At the RPBE ΔSCF on r2SCAN+rVV10 geometries level, a C atom (in C7H9Ru; bonded to 3 C and Ru) of the adsorbed product of the step Ru(EtCp)2 → Ru(EtCp)* + EtCp* on Ru(0001) with one hcp-bound O atom per four top-layer Ru atoms (2×2 periodicity) (adsorption density 0.99 nm⁻²) (remark: not checked against measurements; the product may have lower forms) shows a core-level C 1s binding-energy shift (relative to C bonded to 3 C and Ru in gaseous Ru(EtCp)2, after adding the adsorbate-free surface's work function) of 0.00 eV. At the PBEsol ΔSCF on r2SCAN+rVV10 geometries level, a C atom (bonded to H and 2 N; C-N 1.33 Å) of intact adsorbed 1,2,4-triazole on amorphous SiO2 after drying, with 1.4 free OH/nm² and exposed, strained Si centers (adsorption density 0.69 nm⁻²) (remark: not checked against measurements; one small patch, and a learned potential made the glass; the surface is metastable, as it has a lower form; less sure, as electrons probably drifted into a level that the hole pulls down) shows a core-level C 1s binding-energy shift (relative to C bonded to H and 2 N in gaseous triazole, 1.32 and 1.34 Å from its heavy neighbours) of 1.44 eV. According to r2SCAN ΔSCF on r2SCAN+rVV10 geometries, a C atom (bonded to H, C and N, and to Si of the surface) of intact adsorbed pyridine on bare C54-phase TiSi2(001) (adsorption density 0.64 nm⁻²) (remark: not checked against measurements; the thin slab distorts; the surface is metastable, as it has a lower form) has a core-level C 1s binding-energy shift (relative to C bonded to H, N and C in gaseous pyridine, after adding the adsorbate-free surface's work function) of -2.61 eV, an initial-state part of the C 1s shift (relative to C bonded to H, N and C in gaseous pyridine, after adding the adsorbate-free surface's work function) of 0.20 eV and a final-state (screening) part of the C 1s shift (relative to C bonded to H, N and C in gaseous pyridine, after adding the adsorbate-free surface's work function) of -2.81 eV. At the PBEsol ΔSCF on r2SCAN+rVV10 geometries level, a C atom (bonded to 3 H and C) of intact adsorbed butanal on amorphous HfO2 with 6.7 OH per nm² (coverage 0.84 per nm²) (remark: not checked against measurements; one small patch, and a learned potential made the glass; a bond of the surface opens) shows a core-level C 1s binding-energy shift (relative to C bonded to 3 H and C in gaseous butanal) of -1.19 eV. According to PBEsol ΔSCF on r2SCAN+rVV10 geometries, a C atom (bonded to 2 C, and to Ti of the surface; one of 2 alike) of intact adsorbed 3-hexyne on bare (100) face of TiN (adsorption density 0.86 nm⁻²) (remark: not checked against measurements; a bond of the surface opens) has a core-level C 1s binding-energy shift (relative to C bonded to 2 C in gaseous hexyne, after adding the adsorbate-free surface's work function) of -3.72 eV. According to PBEsol ΔSCF on r2SCAN+rVV10 geometries, a C atom (in C2H6Al; bonded to 3 H and Al; one of 2 alike) of reacted AlMe3 (split into C2H6AlCl (with Cl from the slab, with no bond to the surface) and CH3 (on Si)) on Cl-terminated Si(111) (one Cl per top-layer Si atom) (adsorption density 0.87 nm⁻²) (remark: not checked against measurements; other products may be lower) has a core-level C 1s binding-energy shift (relative to C bonded to 3 H and Al in gaseous AlMe3) of -0.81 eV. At the r2SCAN ΔSCF on r2SCAN+rVV10 geometries level, a C atom (bonded to 2 H, C and Ru) of intact adsorbed RuCpEt(CO)2 on amorphous Al2O3 with 7.2 OH per nm² (coverage 0.90 per nm²) (remark: not checked against measurements; one small patch, and a learned potential made the glass; the surface is metastable, as it has a lower form) shows a core-level C 1s binding-energy shift (relative to C bonded to 2 H, C and Ru in gaseous RuCpEt(CO)2) of -0.16 eV, an initial-state part of the C 1s shift (relative to C bonded to 2 H, C and Ru in gaseous RuCpEt(CO)2) of 0.66 eV and a final-state (screening) part of the C 1s shift (relative to C bonded to 2 H, C and Ru in gaseous RuCpEt(CO)2) of -0.82 eV. At the PBEsol ΔSCF on r2SCAN+rVV10 geometries level, a C atom (in CH3; bonded to 3 H, and to Si of the surface; one of 3 alike) of reacted InMe3 (split into In (on N) and 3 × CH3 (on Si)) on bare β-Si3N4(0001) (coverage 0.67 per nm²) (remark: not checked against measurements; the surface is metastable, as it has a lower form; other products may be lower) shows a core-level C 1s binding-energy shift (relative to C bonded to 3 H and In in gaseous InMe3) of 0.08 eV. At the PBEsol ΔSCF on r2SCAN+rVV10 geometries level, a C atom (bonded to H, 2 C and Ru; one of 5 alike) of intact adsorbed RuCpEt(CO)2 on bare Mo(110) (coverage 0.89 per nm²) (remark: not checked against measurements) shows a core-level C 1s binding-energy shift (relative to C bonded to H, 2 C and Ru in gaseous RuCpEt(CO)2, after adding the adsorbate-free surface's work function) of -1.33 eV. At the r2SCAN ΔSCF on r2SCAN+rVV10 geometries level, a C atom (bonded to H, O and 2 C) of intact adsorbed AlMe2(OiPr) on bare (110) face of RuAl (adsorption density 1.00 nm⁻²) (remark: not checked against measurements; at best metastable, as a reacted form is lower) shows a core-level C 1s binding-energy shift (relative to C bonded to H, O and 2 C in gaseous AlMe2(OiPr), after adding the adsorbate-free surface's work function) of -0.51 eV, an initial-state part of the C 1s shift (relative to C bonded to H, O and 2 C in gaseous AlMe2(OiPr), after adding the adsorbate-free surface's work function) of 1.57 eV and a final-state (screening) part of the C 1s shift (relative to C bonded to H, O and 2 C in gaseous AlMe2(OiPr), after adding the adsorbate-free surface's work function) of -2.08 eV. According to r2SCAN ΔSCF on r2SCAN+rVV10 geometries, a C atom (bonded to 3 C and Ru; one of 2 alike) of intact adsorbed Ru(EtCp)2 on bare monoclinic ZrO2(-111) (coverage 0.75 per nm²) (remark: not checked against measurements) has a core-level C 1s binding-energy shift (relative to C bonded to 3 C and Ru in gaseous Ru(EtCp)2) of 0.15 eV, an initial-state part of the C 1s shift (relative to C bonded to 3 C and Ru in gaseous Ru(EtCp)2) of 0.97 eV and a final-state (screening) part of the C 1s shift (relative to C bonded to 3 C and Ru in gaseous Ru(EtCp)2) of -0.82 eV. At the RPBE ΔSCF on r2SCAN+rVV10 geometries level, a C atom (bonded to 2 H, C and Al; one of 2 alike) of intact adsorbed AlEt3 on bare (110) face of NiAl (adsorption density 1.08 nm⁻²) (remark: not checked against measurements) shows a core-level C 1s binding-energy shift (relative to C bonded to 2 H, C and Al in gaseous AlEt3, after adding the adsorbate-free surface's work function) of -1.74 eV. At the r2SCAN ΔSCF on r2SCAN+rVV10 geometries level, a C atom (in C3H9Si; bonded to 3 H and Si; one of 3 alike) of reacted SiMe3Cl (split into C3H9Si (on O) and Cl (with no bond to the surface)) on Ge(100)-(2×1), with one OH and one H on each dimer, and every OH on the same side of the row (coverage 0.78 per nm²) (remark: not checked against measurements; other products may be lower) shows a core-level C 1s binding-energy shift (relative to C bonded to 3 H and Si in gaseous SiMe3Cl) of -1.02 eV, an initial-state part of the C 1s shift (relative to C bonded to 3 H and Si in gaseous SiMe3Cl) of 0.11 eV and a final-state (screening) part of the C 1s shift (relative to C bonded to 3 H and Si in gaseous SiMe3Cl) of -1.13 eV. At the HSE06 ΔSCF on r2SCAN geometries level, B on Si's site next to O on C's site in 4H-SiC (space group P63mc) (4H polytype, charge +1, on the Si site with 4 C at 1.88 to 1.89 Å and the C site with 4 Si at 1.88 to 1.90 Å, atom: C with 1 B at 1.63 Å and 3 Si at 1.91 to 1.92 Å, 1.6 Å from the defect) (remark: such values missed their lab check) shows a core-level C 1s binding-energy shift (relative to the same site in the perfect crystal) of 0.52 eV and a core-level C 1s binding-energy shift (relative to the mean over C's sites in the perfect crystal) of 0.49 eV. At the PBEsol ΔSCF on r2SCAN+rVV10 geometries level, a C atom (in C3H9GeO3; bonded to 3 H and O; one of 3 alike) of reacted Ge(OMe)4 (split into C3H9GeO3 (on Cu) and CH3O (on Cu)) on bare Cu(111) (coverage 1.14 per nm²) (remark: not checked against measurements; other products may be lower; the hole is probably overscreened in this small cell; a charge-transfer final state, so the main line may lie higher) shows a core-level C 1s binding-energy shift (relative to C bonded to 3 H and O in gaseous Ge(OMe)4, after adding the adsorbate-free surface's work function) of -0.84 eV. According to PBEsol ΔSCF on r2SCAN+rVV10 geometries, a C atom (in C4F5; bonded to 2 F and C) of reacted hexafluorobutadiene (split into C4F5 (on Ni and Si) and F (on Si)) on clean NiSi(010) (Pnma setting, b the shortest axis) (adsorption density 0.89 nm⁻²) (remark: not checked against measurements; the thin slab distorts; the surface is metastable, as it has a lower form; other products may be lower) has a core-level C 1s binding-energy shift (relative to C bonded to 2 F and C in gaseous C4F6, after adding the adsorbate-free surface's work function) of -3.87 eV. According to r2SCAN ΔSCF on r2SCAN+rVV10 geometries, a C atom (in C3H9Si; bonded to 3 H and Si; C-Si 1.92 Å) of reacted SiMe3Cl (split into C3H9Si (on Ta) and Cl (on Ta)) on adsorbate-free cubic-phase TaN(100) with structural distortion (adsorption density 0.65 nm⁻²) (remark: not checked against measurements; the thin slab distorts; the surface is metastable, as it has a lower form; the slab is probably too thin, so it may be 0.4 eV off; other products may be lower) has a core-level C 1s binding-energy shift (relative to C bonded to 3 H and Si in gaseous SiMe3Cl, after adding the adsorbate-free surface's work function) of -2.48 eV, an initial-state part of the C 1s shift (relative to C bonded to 3 H and Si in gaseous SiMe3Cl, after adding the adsorbate-free surface's work function) of -0.17 eV and a final-state (screening) part of the C 1s shift (relative to C bonded to 3 H and Si in gaseous SiMe3Cl, after adding the adsorbate-free surface's work function) of -2.31 eV. According to r2SCAN ΔSCF on HSE06 geometries, a C atom (bonded to 4 Si at 1.89 to 1.94 Å; 1.9 Å from the defect's centre; 1.3 Å into the 4H-SiC from the interface at the Si face (0001) of 4H-SiC) at a Si dangling bond (backed by three C) (charge 0; spin moment 1 μB; 0.8 Å into the 4H-SiC from the interface at the Si face (0001) of 4H-SiC) in a stack of model 2 of a 4H-SiC slab with SiO2-covered polar surfaces (remark: atoms' shifts narrowly missed their lab check; one small model of the interface; the mean of any spin-split line) has a core-level C 1s binding-energy shift (relative to the same atom without the defect) of 0.06 eV. At the PBEsol ΔSCF on r2SCAN+rVV10 geometries level, a C atom (in C4HF5; bonded to H and 2 C) of reacted hexafluorobutadiene (split into C4HF5 (with H from the slab, on N) and F (with no bond to the surface)) on AlN(0001) surface with 3/4 of the topmost Al atoms terminated by NH2 and the remaining 1/4 by NH3 (adsorption density 1.00 nm⁻²) (remark: not checked against measurements; the slab has an unscreened polarization field; other products may be lower) shows a core-level C 1s binding-energy shift (relative to C bonded to 2 C and F in gaseous C4F6) of -5.26 eV. At the HSE06 ΔSCF on r2SCAN+rVV10 geometries level, a C atom (bonded to 3 H and N; one of 2 alike) of intact adsorbed SiMe3(NMe2) on bare (110) face of GaAs (adsorption density 0.74 nm⁻²) (remark: not checked against measurements) shows a core-level C 1s binding-energy shift (relative to C bonded to 3 H and N in gaseous SiMe3(NMe2)) of -0.54 eV. According to r2SCAN ΔSCF on r2SCAN+rVV10 geometries, a C atom (in C3H9Si; bonded to 3 H and Si; one of 3 alike) of the adsorbed product of the step O-H* + SiMe3(NMe2) → O-SiMe3* + HNMe2 on hydroxylated (111) surface of MgO with a bridging OH coverage of 13.1 nm⁻² (adsorption density 1.09 nm⁻²) (remark: not checked against measurements; the product may have lower forms) has a core-level C 1s binding-energy shift (relative to C bonded to 3 H and Si in gaseous SiMe3(NMe2)) of -1.75 eV, an initial-state part of the C 1s shift (relative to C bonded to 3 H and Si in gaseous SiMe3(NMe2)) of -0.87 eV and a final-state (screening) part of the C 1s shift (relative to C bonded to 3 H and Si in gaseous SiMe3(NMe2)) of -0.88 eV. At the PBEsol ΔSCF on r2SCAN+rVV10 geometries level, a C atom (in C2H6Al; bonded to 3 H and Al) of reacted AlMe3 (split into C2H6Al (on O and Zn) and CH3 (on In)) on clean amorphous InGaZnO4 surface (adsorption density 0.86 nm⁻²) (remark: not checked against measurements; one small patch, and a learned potential made the glass; other products may be lower) shows a core-level C 1s binding-energy shift (relative to C bonded to 3 H and Al in gaseous AlMe3) of -0.44 eV. At the PBEsol ΔSCF on r2SCAN+rVV10 geometries level, a C atom (in C2H5; bonded to 2 H and C, and to Si of the surface) of reacted AlEt3 (split into C4H10Al (on Ge) and C2H5 (on Si)) on pristine Si0.5Ge0.5(100) with buckled dimers in a p(2×2) arrangement (adsorption density 0.82 nm⁻²) (remark: not checked against measurements; one random arrangement of the alloy; other products may be lower) shows a core-level C 1s binding-energy shift (relative to C bonded to 2 H, C and Al in gaseous AlEt3) of -0.63 eV.